Simulation summary

With r2SCAN with a full core hole, we obtain for an O atom (neighbours Ga at 1.85 Å (which has 4 O), Ga at 1.89 Å (4 O), Zn at 1.93 Å (4 O); 3.27 Å from the defect) at an O vacancy (charge +2; the missing O was bonded to 2 In and 1 Zn; nearest metals In at 2.2 Å, Ga at 2.4 Å, Zn at 2.7 Å, Ga at 3.0 Å and In at 3.0 Å) in InGaZnO₄ (amorphous) (remark: such values missed their lab check; a learned potential made the glass) an O K-edge NEXAFS onset shift referenced to the same atom without the defect of -0.07 eV and an E_centroid(with defect) − E_centroid(without defect) for the same atom's O K-edge absorption of 0.14 eV.